Simulation summary

HfTa2Nb2C5 in P-1 (C2/m order) was studied in r2SCAN+SOC, where its density of states within about 0.4 eV of the Fermi level equals 0.301 states/eV per atom.
Within PBEsol, SrRuO3 in Pnma (+2.4% biaxial strain in the (100) plane, other dimensions held) (remark: doubtful) is found to have a density of states within about 0.4 eV of the Fermi level of 0.869 states/eV per atom.
Nb8C3N5 in Amm2 was studied in LDA, where its density of states within about 0.4 eV of the Fermi level equals 0.417 states/eV per atom.
Within r2SCAN, PtSiCSn in P3m1 (lattice parameters set to PbSiCSn values) (remark: doubtful: a control may not isolate what it is meant to, or may not be quite as described) is found to have a density of states within about 0.4 eV of the Fermi level of 0.373 states/eV per atom.
Within PBE, the strontium iron nitride Sr3FeN3 in P63/m (lattice parameters set to Ba3FeN3 values) (remark: doubtful) is found to have a density of states within about 0.4 eV of the Fermi level of 0.226 states/eV per atom.
the zirconium tantalum carbide ZrTaC2 in Pmm2 (-1.5% (001) biaxial strain) was studied in PBEsol, where its density of states within about 0.4 eV of the Fermi level equals 0.272 states/eV per atom and its mean in-plane stress, positive in tension equals -9.759 GPa.
Within r2SCAN, Si8C3Ge5 in Pm is found to have a density of states within about 0.4 eV of the Fermi level of 0.112 states/eV per atom.
Within LDA, the niobium tungsten sulfide NbW3S8 in P-6m2 is found to have a density of states within about 0.4 eV of the Fermi level of 0.191 states/eV per atom.
iron (Fe) in I4/mmm (-2.4% (110) biaxial strain) was studied in r2SCAN, where its density of states within about 0.4 eV of the Fermi level equals 1.079 states/eV per atom and its largest spin moment on one atom equals 2.474 μB. In the lab, unstrained Fe (γ (fcc)) shows an ordered moment of 0.7 μB (for Fe, precipitates in fcc copper, 1.5-4.6 K, neutron diffraction).
Within PBE, the zirconium niobium phosphide ZrNbP in Pnma (+2.4% (001) biaxial strain) is found to have a density of states within about 0.4 eV of the Fermi level of 0.441 states/eV per atom.
Fe6Co5Pt in Pmmm was studied in PBEsol, where its density of states within about 0.4 eV of the Fermi level equals 1.001 states/eV per atom, its spin polarisation near the Fermi level equals -68.80 % and its largest spin moment on one atom equals 2.745 μB.
Within r2SCAN, PtGe2 in Cmce is found to have a density of states within about 0.4 eV of the Fermi level of 0.296 states/eV per atom.
Within PBE, ordered Zr0.25Ti1.75N in Amm2 (uniaxial strain ε = -1% along [001]) is found to have a density of states within about 0.4 eV of the Fermi level of 0.530 states/eV per atom, an energy relative to the unstrained cell of 1.401 meV/atom and a uniaxial stress, positive in tension of -3.603 GPa.
Zr4Mo5Fe3 intermetallic in C2/m (uniaxial strain ε = -1% along [010]) was studied in PBE, where its density of states within about 0.4 eV of the Fermi level equals 0.947 states/eV per atom, its spin polarisation near the Fermi level equals 7.33 %, its largest spin moment on one atom equals 1.734 μB, its energy relative to the unstrained cell equals 0.916 meV/atom and its uniaxial stress, positive in tension equals -1.673 GPa.
ordered NiGe0.5Si0.5 in Pmm2 was studied in PBE, where its density of states within about 0.4 eV of the Fermi level equals 0.288 states/eV per atom.
stage-2 LiC12 (uniaxial strain ε = +1.2% along [1-100]) was studied in vdW-DF-C09, where its density of states within about 0.4 eV of the Fermi level equals 0.128 states/eV per atom.